Computed values

crystal	space group	system	theory	remark	result
short-circuited Ir(001)/PbZr0.5Ti0.5O3(001)/Ir(001) capacitor with a tetragonal P4mm film	-	16 cation planes thick, ending in (Zr,Ti)O2 below and PbO above, ordered alloy, fcc Ir strained to fit the film, abrupt single-domain model, at the bottom electrode	r²SCAN+rVV10	this method missed its lab check; a band edge is near the Fermi level in r2SCAN+rVV10, so carriers may spill into the film; includes any change in the interface's bonding	Φ_n(P away from electrode) − Φ_n(P toward electrode) 0.98 eV; effective screening length of the electrodes 0.054 angstrom
one Pt adatom on strained Rh(111) (ε_xx = ε_yy = +3%)	-	-	DFT-PBEsol	not checked against measurements	lowest hopping diffusion barrier 0.148 eV
the reaction 1/3 Al(CH3)3(g) + 1/3 [CuCl]3(g) → Cu(s) + 1/3 AlCl3(g) + CH3(g)	-	-	CCSD(T) with measured sublimation enthalpies	-	enthalpy change of the reaction at 298 K 0.75 eV
β-Si3N4	P63/m	interstitial Ir, charge -2, spin 1/2, about C3h symmetry, nucleus: Si with 4 N at 1.71 to 1.74 Å, 3.98 Å from the atom with the most spin, mean of 6 alike	DFT-HSE06	this charge is never the stable one	spin-up minus spin-down electron count in the atom's Voronoi cell 0.002 electrons; atomic p spin population ρ_p (PAW sphere) 0.001 electrons; d-projected spin magnetization within the atom's PAW sphere 0.001 electrons
adsorbed H2O + adsorbed I → adsorbed HI + adsorbed OH on Al-terminated Ni2Al3(10-11)	-	-	optB88-vdW//rev-vdW-DF2	the same calculation in rev-vdW-DF2 missed its lab check; a lower minimum lies just before the saddle	activation energy relative to the separately adsorbed reactants 0.74 eV
Al0.5Ga0.5N(0001) with H covering the rest of the surface	-	reaction NH2* + H* → NH3(g) (recombinative desorption) at two neighbouring top atoms (Ga-NH2 and Ga-H), H atop 3 of 4 outermost atoms, 1.02 nm² lateral cell	r²SCAN+rVV10	one random arrangement of the alloy; the surface rearranged as it relaxed; charges from the smooth valence density	QTAIM charge on the reacting H atom at the transition state 0.12 e; QTAIM charge on the reacting N atom at the transition state -1.29 e
aqueous cleavage of the Sn-O bond of Sn(CH3)2(OH)-OSn(OH)2CH3 (a cluster model of a tin-oxo resist) by acid hydrolysis with H3O⁺	-	3 additional explicit water molecules, 1 M etchant, hydrolysis	r²SCAN-D4/SMD//B3LYP-D4	this method missed its lab check; includes the metal's uptake of water; the metal may hold too few waters; forms with a further bridge, which can be much lower, were left out	Gibbs free energy of association of the separated reactants into the reactant complex at 25 °C -33.3 kJ/mol; relative free energy of the product complex (PC) at 25 °C, with the sum of the isolated reactants set to zero -29.2 kJ/mol
TaC	Fm-3m	Cd on C's site, rich limits set by the pure elements or spontaneous vacancies, ignoring other compounds	RPBE on r²SCAN geometries	not checked against measurements	heat of solution of bulk cadmium at the Ta-rich limit 7.06 eV; heat of solution of bulk cadmium at the C-rich limit 7.47 eV
amorphous SiOₓ with x = 1.5 (modelled as Si44O66)	-	one triplet O2 molecule, at one cell's bottleneck, in a ring of 7 Si and 7 O atoms, centred 2.32 Å from the nearest atom of the undisturbed glass, closest contact O to O 2.50 Å	r²SCAN+rVV10	not checked against measurements; the glass is a bond-switching model; the search can miss sites where the gas takes an electron or reacts	activation energy for permeation, from the gas phase to the top of the easiest path through the glass 0.59 eV; migration energy E_m (deepest site to the peak of the lowest-barrier path across the glass) 0.90 eV; ZPE correction to the permeation barrier 0.05 eV
cubic AlNi	Pm-3m	C atom adsorption on the (110) surface, bulk-terminated (5 4 -1) vicinal surface with [1-11] steps and 10.5 Å wide terraces, C in a step site with 9.9 Å of step per C, coordinated to 1 Ni of the step edge, 1 Ni of the terrace, 1 Al of the step edge and 1 Al of the terrace	r²SCAN+rVV10 on rescaled PBEsol geometries	not checked against measurements	relative energy ΔE with respect to the most favorable terrace site 0.14 eV
loss of one Cl atom from adsorbed IrCl3 to the Ir(111) surface, leaving IrCl2* and Cl*, at a zinc precoverage of 15.5 atoms per nm²	-	1.03 nm² surface supercell	RPBE//rev-vdW-DF2	it may split as it lands	intrinsic activation energy of the surface step, from the adsorbed reactant 0.32 eV
reaction Ti(CH3)2Cp2* → Ti(cyclo[CCHCHCHCH])(CH3)2(Cp)* + H* on Si-terminated C54-TiSi2(111) precovered with 13.2 H per nm²	-	surface cell area 1.82 nm²	harmonic transition-state theory on optB88-vdW//rev-vdW-DF2	the same calculation in rev-vdW-DF2 missed its lab check on clean surfaces' barriers; the surface itself rearranges; the layer rearranges into a lower form than its reference; the layer has a lower arrangement that the search missed; counts from the reactant's rearranged layer; the top may be too high, as its layer is in a higher form than the reactant's; the search may have missed a lower arrangement of the layer; may include a further rebuilding of the surface; may be too fast, as any rise to the separated fragments isn't counted	log10(k_1/s⁻¹), forward step, T = 200 °C -4.8; log10(k_1/s⁻¹), forward step, T = 300 °C -1.9; log10(k_1/s⁻¹), forward step, T = 400 °C 0.2
decomposition of adsorbed SiH2Cl2 to adsorbed SiH2Cl and adsorbed Cl on silicon-terminated NbSi2(10-12) with 13.7 preadsorbed silicon atoms per square nanometer	-	surface cell area 1.53 nm²	r²SCAN+rVV10//rev-vdW-DF2	not checked against measurements; the surface itself rearranges; the layer has a lower arrangement that the search missed	reaction energy with each species adsorbed separately -1.16 eV
a-In–Ga–Zn–O with cation ratio In:Ga:Zn = 1:3:6	-	O atom (bonded to 1 Ga and 2 Zn; 3.93 Å from the defect) at interstitial H (charge -1; as a hydroxyl; nearest metals Zn at 2.4 Å, Ga at 2.4 Å, Ga at 2.6 Å, Ga at 2.8 Å and Zn at 3.1 Å)	LAK on r²SCAN geometries	such values missed their lab check; a learned potential made the glass; metals trap two of the electrons, and in HSE06 such forms are almost never as stable as charge +1	¹⁷O NMR quadrupolar coupling parameter C_Q 4.63 MHz
monoclinic HfO2	P21/c	Nb on Hf's site next to a vacancy of O, charge -1, spin 1, on the O site with 4 Hf at a mean 2.20 Å, about C1 symmetry, nucleus: O with 2 Hf at 2.00 to 2.07 Å and 1 Nb at 2.14 Å, 2.14 Å from the atom with the most spin	PBEsol on HSE06 geometries	-	isotropic ¹⁷O hyperfine constant A_iso 3.04 MHz; ¹⁷O anisotropic HFCC A_aniso (A∥ = A_iso + 2A_aniso) -1.83 MHz; e²qQ/h for ¹⁷O -1.35 MHz; spin-up minus spin-down electron count in the atom's Voronoi cell 0.077 electrons
α-cristobalite SiO2(101) with 4.9 single silanols per nm²	-	band of the O-H stretch of hydrogen-bonded OH bonded to Si (2 modes per cell) at the reacting site before the step Hf-O-H* + TiCl4 → Hf-O-TiCl3* + HCl (earlier: HfCl4 binds at O-H and loses Cl as HCl, then H2O replaces the grafted group's Cl with OH, releasing HCl (three times)), 1.6 nm² cell	DFT-PBEsol	such values missed their lab check in r2SCAN+rVV10	intensity-weighted band centre (harmonic) 3069 cm-1
the reaction CNH2* → CNH* + H* on Mo/Si-terminated tetragonal MoSi2(110)	-	-	harmonic transition-state theory on rev-vdW-DF2	this method missed its lab check on barriers	log10(k_1/s⁻¹), forward step, T = 200 °C 1.3; log10(k_1/s⁻¹), forward step, T = 300 °C 3.4; log10(k_1/s⁻¹), forward step, T = 400 °C 4.9; base-10 logarithm of the per-site reverse rate constant in s⁻¹ at 300 °C and unit coverages 6.2
single Pt adatom on monolayer MoSe2	-	-	DFT-PBEsol	the same calculation in r2SCAN+rVV10 missed its lab check on metal adatoms	adatom adsorption energy, E_ads = E(slab+atom) − E(slab) − E(atom) -3.432 eV
O vacancy with added N near the amorphous SiO2/amorphous InGaZnO4 interface	-	2.2 Å deep in a-InGaZnO4, measured from interface 2	DFT-r2SCAN	one site in one model; the glass itself may hold the carrier; the same calculation in HSE06 missed its lab check	Fermi level above the amorphous InGaZnO4 VBM at which charge states 0 and -1 have equal formation energy 1.43 eV
zircon-type HfSiO4	-	vanadium dopant on a Hf site	DFT-r2SCAN	-	unpaired-electron count n_unp at a net charge of +1 0.0; unpaired-electron count n_unp at a net charge of 0 1; unpaired-electron count n_unp at a net charge of -1 2; unpaired-electron count n_unp at a net charge of -2 3; μ_V in the PAW sphere at defect charge state q = 0 1.05 μ_B; μ_V in the PAW sphere at defect charge state q = -1 1.87 μ_B
O vacancy with 2 N in place of 2 O beside it near the interface of amorphous HfO2 on monolayer WS2	-	1.1 Å deep in a-HfO2, measured from interface 1	HISS	one site in one model; shallow levels aren't counted; involves a charge at which two N have bonded as N2 or its anion; the defect moves or rebonds away from this site; includes a wider rearrangement of the stack	ground-state charge for an electron chemical potential at the VBM of monolayer WS2 6 e; stable charge state with the Fermi level at the conduction band minimum of monolayer WS2 0.00 e
amorphous indium-zinc oxide (5:1 In:Zn)	-	Zn atom (neighbours O at 1.90, 1.97, 2.10 and 2.16 Å; nearest metal Zn at 2.74 Å; 2.33 Å from the defect) at an O vacancy (charge +2; the missing O was bonded to 2 In and 1 Zn; nearest metals Zn at 2.3 Å, In at 2.5 Å, In at 2.9 Å, Zn at 3.2 Å and In at 3.2 Å)	HSE06 on r²SCAN geometries	such values missed their lab check; a learned potential made the glass	⁶⁷Zn quadrupole coupling constant (C_Q) 40.6 MHz; asymmetry parameter η of the electric field gradient tensor 0.78
first intermediate in the aqueous cleavage of the Si-Si bond of SiH3-SiH3 (a cluster model of silicon) by F⁻	-	6 further explicit waters, etchant at 1 mol/L, associative path; at this point: adduct	B3LYP-D4/C-PCM	-	silicon–silicon separation along the bond to the leaving group 2.353 angstrom; Si-F bond length (entering group) 1.945 angstrom; angle between the newly bound group and the leaving group at the reaction center 84 degrees
gas-phase abstraction reaction of Br atoms with Ga(CH3)3 to give Ga(CH2)(CH3)2 and HBr	-	-	transition-state theory with Eckart tunneling on PBE0-D3(BJ)//ωB97X-D3(BJ)	the pair may be trapped as a complex	log10 k at 100 °C (high-pressure limit, k in cm³ molecule⁻¹ s⁻¹) -15.6; log10 k at 200 °C (high-pressure limit, k in cm³ molecule⁻¹ s⁻¹) -14.5; log10 k at 300 °C (high-pressure limit, k in cm³ molecule⁻¹ s⁻¹) -13.8; log10 k at 400 °C (high-pressure limit, k in cm³ molecule⁻¹ s⁻¹) -13.2
a Ge dangling bond (backed by three Ge) near the interface of SiO2 on Ge(001)	-	1.1 Å into the Ge from interface 2, total charge 0, reaction: Ge• + H2O → Ge-OH + H	r²SCAN+rVV10	one path at one site in one model; the released atom ends up bonded, not free; not checked against measurements	ΔE = E_final − E_initial 1.04 eV
thermal ALD of NiSi on Ni/Si-terminated NiSi(010) (axes b < a < c) from Ni(iPr-amd)2, then Si3H8	-	doses: 10 Pa for 2 s then 100 Pa for 10 s, with 5 s purges, iPr-amd: N,N'-diisopropylacetamidinate	a mean-field microkinetic model on optB88-vdW//rev-vdW-DF2 (worse than guessing on published processes)	this model missed its lab check; growth from the precursor alone may be false; the precursor already loosens a ligand as it lands; the model has no sink for the precursor's carbon, so any that stays limits growth; saturation is unsure, as dense layers rebuild the surface; no growth of NiSi, with solid Si3N4 favoured; that may be false, as this functional puts deposition too far uphill	net Ni GPC at 100 °C 0.00 atoms/nm²; net Si GPC at 100 °C 0.00 atoms/nm²; net Ni GPC at 300 °C 0.00 atoms/nm²; net Si GPC at 300 °C 0.0055 atoms/nm²; net Ni GPC at 400 °C 0.00 atoms/nm²; net Si GPC at 400 °C 0.00 atoms/nm²
gaseous GaH(PH3)	-	name: hydrido(phosphine)gallium	binary-encounter-Bethe (BEB) theory on G0W0 levels//ωB97X-D3(BJ)	not checked against measurements	electron energy at which the ionization cross section peaks 58 eV
amorphous In-Ga-Zn oxide (In:Ga:Zn = 1:2:1)	-	H atom (neighbours Ga at 1.59 Å (which has 4 O); nearest O at 2.64 and 2.69 Å) at an O vacancy holding one H (charge +1; as H on metal; the missing O was bonded to 1 In and 2 Ga; nearest metals Ga at 1.8 Å, In at 2.3 Å, Zn at 2.8 Å, Zn at 2.8 Å and Zn at 3.1 Å)	HSE06 on r²SCAN geometries	such values missed their lab check, which had only other elements; a learned potential made the glass	C_Q (e²qQ/h) of ²H 0.068 MHz; asymmetry parameter η of the electric field gradient tensor 0.15
AlH2(CH3)* → AlH(CH3)* + H* on the Al-terminated D0₂₃ ZrAl3(110) surface	-	-	rev-vdW-DF2	this method missed its lab check	intrinsic activation energy of the surface step, from the adsorbed reactant 0.34 eV; E_a,app (from the gas-phase reactant) -1.87 eV
InAl3P4	P-43m	Na on In's site, an ordered alloy	DD-RSH-CAM	-	zero-phonon energy for electron capture at a centre of charge -1 1.36 eV; lattice relaxation energy for electron capture by the -1 charge state 0.31 eV; average phonon energy ⟨ħω⟩ for electron trapping at a defect of charge -1 37 meV; lower bound on the Huang–Rhys factor S for electron capture in charge state -1 8.4; classical activation energy for non-radiative electron capture by a centre of charge -1 0.86 eV; peak emission energy E_em for electron capture at charge -1 (if radiative) 1.04 eV
rutile SnO2	P42/mnm	Co dopant on a Sn site (CoSn), spin magnetic moments of 1 and 2 μB in charge states 0 and -1, respectively, metastable in charge state -1	DFT-r2SCAN	a lower electronic state was found; this method missed its lab check	E(0/−1) - E_VBM 1.43 eV; E_CBM - E(0/−1) 0.35 eV
α-Al2O3(0001) (hydroxylated, terminal OH: 5.1 nm⁻², bridging OH: 5.1 nm⁻²)	-	band of the bend of OH bonded to Al (one mode per cell), cell area 1.4 nm²	r²SCAN+rVV10	such values missed their lab check in r2SCAN+rVV10	harmonic frequency ω 665 cm-1